Simulation summary

SrAgTeF [P4/nmm]
functional: r2SCANh
mean atomic volume: 22.7 Å³ per atom